Simulation summary

Q: What does DFT-PBEsol give for tetragonal LaYNb2O8 (#82) (remark: doubtful)?
A: The m_e* is 2.91 mₑ.

Q: What does DFT (r2SCAN) give for rhombohedral Sc2SiTe (#166) (ε_biax = -1% in the (10-10) plane)?
A: The V/N is 22.9 Å3/atom.